Calculated properties

With a dielectric-dependent hybrid + spin-orbit coupling, we obtain for a β-AlGaO3/β-(AlxGa1−x)2O3 (x = 0.125) heterostructure grown on β-Al0.25Ga1.75O3(001) a ΔE_c (β-Al0.25Ga1.75O3 relative to β-AlGaO3) of -0.732 eV, a computed energy gap of β-AlGaO3 of 6.114 eV and a computed energy gap of β-Al0.25Ga1.75O3 of 5.297 eV.